1. CaMgP (I4/mmm), (100) surface, 4.1 Å film: r2SCAN+D4 electron affinity (EA) 2.50 eV
2. α-MnO₂, (110) slab, slab thickness = 6.9 Å: HISS (remark: not the ground state) electron affinity (EA) 6.94 eV [measured: MnO2 (β, P42/mnm): electron affinity = 5.29 eV (pyrolytic, n-type, high vacuum after heat treatment)]
3. trigonal ordered Ga₀.₅Al₀.₅P₀.₇₅As₀.₂₅ (P3m1), (112̄0) slab, slab thickness = 5.8 Å: r2SCAN+D4 electron affinity (EA) 4.45 eV
4. monoclinic Ba₃NF₃ (P2₁/m), (010) slab, slab thickness = 10.0 Å: LDA electron affinity (EA) 0.56 eV